Q: What does PET-OMat-S+D3(BJ) (machine-learned potential) give for a neutral Ca-on-Sr antisite defect in SrCaZn2As3 (No. 2) (pure-element reservoirs, 28-atom supercell)?
A: The defect formation enthalpy ΔH_f is 0.14 eV.

Task: estimate the HSE06 hybrid DFT result for a neutral vacancy on the As sublattice in Sc3As2Te (No. 194) (pure-element reservoirs, 48-atom supercell) (remark: doubtful: it includes the strain energy of another functional's geometry).
Answer: defect formation enthalpy ΔH_f 4.30 eV

Task: estimate the N12 result for a neutral vacancy on the Sb sublattice (site 3 of 5) in In6AsSb5 (No. 5) (pure-element reservoirs, 36-atom supercell) (remark: doubtful: it includes the strain energy of another functional's geometry).
Answer: defect formation enthalpy ΔH_f 2.17 eV

Q: What does PET-MAD-S 1.6 (machine-learned potential) give for a neutral Ge-on-Te antisite in SnGe5Se5Te (P3m1) (48-atom cell, from the pure elements) (remark: doubtful: it relaxed to a cell whose proportions differ from the given one's by over 8%)?
A: The defect formation enthalpy ΔH_f is 1.36 eV.